Computed values

Task: estimate the r²SCAN+D3(BJ)-ATM result for monoclinic HfSc8Ge3N3 (space group Cm, monoclinic) (far pair).
Answer: density of states within about 0.4 eV of the Fermi energy 0.584 states/eV per atom

Task: estimate the r²SCAN+D3(BJ) result for a neutral interstitial F atom (F(i)) in monoclinic Mg5VO6 (space group C2/m, monoclinic) (36-atom cell, from the pure elements).
Answer: formation energy E_f 0.13 eV

Q: What does WC give for orthorhombic W3SiO8 (space group Immm, orthorhombic)?
A: The density of states within about 0.4 eV of the Fermi energy is 0.294 states/eV per atom.

Task: estimate the PBEsol result for ScSnGe2 (space group Cmcm).
Answer: formation energy -0.33 eV/atom

Q: What does HSE06 give for an orthorhombic SrMgGe3(0 0 1) slab (space group Cmcm, orthorhombic) (4.0 Å film) (remark: doubtful: it includes the strain energy of another functional's geometry)?
A: The specific surface energy is 0.69 J m⁻².

Task: estimate the PBEsol0 result for triclinic Cs3Li3Fe3AsS5 (space group P1, triclinic) (far pair).
Answer: computed E_gap (HOMO-LUMO) 1.701 eV, total magnetic moment per cell 26 μ_B and largest atomic spin magnetic moment 3.639 μ_B

Q: What does PET-MAD-S 1.6 (machine-learned potential) give for Zn substituting for In (Zn(In)) in tetragonal La4InTe3 (space group I4/mmm, tetragonal) (1 in 4)?
A: The substitution energy E_sub is 0.64 eV.

Q: What does PET-OMat-S (machine-learned potential) give for neutral Te on the Ag site (Te(Ag)) (site 2 of 2) in monoclinic Rb2Ag2ZrSe2Te2 (space group C2, monoclinic) (36-atom cell, from the pure elements)?
A: The formation energy E_f is 1.40 eV.

Task: estimate the r²SCAN+SOC result for tetragonal BaMg2Ge2 (space group I4/mmm, tetragonal).
Answer: computed electronic band gap 0.00 eV

Task: estimate the PET-MAD-S 1.6 (machine-learned potential) result for tetragonal GeSc2Te4 (space group I-4, tetragonal).
Answer: formation energy -0.78 eV/atom

Task: estimate the r²SCAN result for a neutral Ta monovacancy (v(Ta)) in hexagonal Ta2VFe3 (space group P63/mmc, hexagonal) (36-atom cell, from the pure elements) (remark: doubtful).
Answer: formation energy E_f 4.08 eV

Task: estimate the r²SCAN+rVV10 result for tetragonal La2Pd3TiGe4 (space group P-4m2, tetragonal).
Answer: density of states within about 0.4 eV of the Fermi energy 0.453 states/eV per atom

Q: What does PBEsol give for a neutral W monovacancy (V(W)) in monoclinic Ca2CoWO6 (space group P21/c, monoclinic) (40-atom cell)?
A: The computed E_gap (HOMO-LUMO) is 0.000 eV.

Q: What does MGGAC give for a tetragonal LaRuFeSi2(1 0 0) slab (space group I-4m2, tetragonal) (8.2 Å film)?
A: The net spin moment is 0.29 Bohr magnetons per atom.

Task: estimate the CAM-B3LYP result for orthorhombic Cs2Li3GaO4 (space group Ibam, orthorhombic).
Answer: computed maximum bandgap in the neighbourhood of the Fermi energy 8.857 eV and computed E_gap (HOMO-LUMO) 8.857 eV

Task: estimate the r²SCAN result for tetragonal Co2NiAg (space group I4/mmm, tetragonal).
Answer: density of states within about 0.2 eV of the Fermi energy 0.861 states/eV per atom, average band velocity magnitude at EF 3.539 10⁵ m/s, spin polarisation in the vicinity of the Fermi level -69.35 %, elastic modulus C11 174.8 GPa, elastic modulus C12 228.7 GPa and elastic modulus C13 117.2 GPa

Q: What does PBEsol give for Ga substituting for Zn (Ga(Zn)) in tetragonal Y3Zn (space group P4/mmm, tetragonal) (1 in 8)?
A: The density of states within about 0.4 eV of the Fermi energy is 1.230 states/eV per atom.

Q: What does r²SCAN give for a neutral Ir monovacancy (V(Ir)) (4-fold site) in tetragonal La2MnIr3Si4 (space group P-4m2, tetragonal) (30-atom cell)?
A: The mean outward NN displacement Δr around the defect is 0.142 Å and the largest displacement of a host atom is 0.153 Å.

Q: What does r²SCAN+SOC give for Ge substituting for In in Ba2Mg4InGa3 (space group P-4m2) (1 in 4)?
A: The density of states within about 0.4 eV of the Fermi energy is 0.588 states/eV per atom.

Q: What does HISS+SOC give for the (001) surface of CuSn2 (space group Pnma) (17.6 Å film)?
A: The work function Φ is 4.62 eV.

Task: estimate the PBEsol result for an atomically thin sheet of Mo2SSeTe2 (remark: doubtful).
Answer: conduction band minimum below the vacuum level 3.85 eV

Q: What does HSE06 give for rhombohedral Ca4N2BrI (space group R-3m, rhombohedral)?
A: The unit-cell edge length a is 3.751 Å, the unit cell dimension c is 42.55 Å, the crystal density is 3.796 g/cm^3, the mean NN distance is 2.655 Å and the minimum atomic pair distance r_min is 2.476 Å.

Q: What does MACE-MPA-0 (machine-learned potential) give for orthorhombic Ca3MgSO3 (space group Amm2, orthorhombic) (remark: doubtful: the cell and its end members may not have kept one structure)?
A: The enthalpy of mixing ΔH_mix from the Cmmm end members Ca3MgO4 and Ca3MgS4 is 126.1 meV atom⁻¹.

Q: What does SevenNet-0 (machine-learned potential) give for Hf substituting for Y in YPdGe2 (space group P21/m) (1 in 8)?
A: The substitution energy E_sub is 1.36 eV.